DFT results

compound, case, theory, remark, N(E_F) in cation plane 7 [per eV per cation], N(E_F) in cation plane 8 [per eV per cation]
"shorted parallel-plate capacitor made of (0001)-oriented WZ Al0.67Sc0.33N and (001)-oriented, iridium-terminated IrAl electrodes", "8 cation planes thick, ordered alloy with zigzag chains of the rarer cation, CsCl-type IrAl strained to fit the film, abrupt single-domain model, polarized from bottom to top, with one N moved from the film's outermost layer into the electrode at the top interface, one per 83 Å², neutral cell, planes counted from the interface that the polarization points away from", r²SCAN+rVV10, not checked against measurements; the electrode is strained by up to 5.7%, 0.012, 0.048
ferroelectric Pca2_1 Hf0.5Zr0.5O2(001) film sandwiched between Hf(0001) electrodes under short-circuit conditions, "8 cation planes thick, ordered alloy, hcp Hf strained to fit the film, abrupt single-domain model, polarization counted from cubic fluorite, polarized from bottom to top, with one O moved from the film's outermost layer into the electrode at the bottom interface, one per 79 Å², neutral cell, planes counted from the interface that the polarization points away from", r²SCAN+rVV10, not checked against measurements; the electrode is strained by up to 5.1%, 0.021, 0.27
short-circuited TiN(111)/Hf0.5Zr0.5O2(001)/TiN(111) capacitor with a polar Pca2_1 film and Ti-terminated electrodes, "8 cation planes thick, ordered alloy, rock-salt TiN strained to fit the film, abrupt single-domain model, polarization counted from cubic fluorite, with Nb in place of all the outermost cations and 1/2 O added for each outermost cation at its top interface, polarized away from the top interface, planes counted from the interface that the polarization points away from", r²SCAN+rVV10, not checked against measurements; the film became distorted at an interface, 0.045, 0.33
"shorted parallel-plate capacitor made of (0001)-oriented WZ Ga0.67Sc0.33N and (111)-oriented, nitrogen-terminated VN electrodes", "8 cation layers, cation-ordered alloy with the minority species in zigzag chains, rocksalt-structured VN strained into lattice match with the film, sharp-interface monodomain model, layers indexed from the interface at the tail of P", r²SCAN+rVV10, not checked against measurements; an electrode reconstructed, 0.0027, 0.015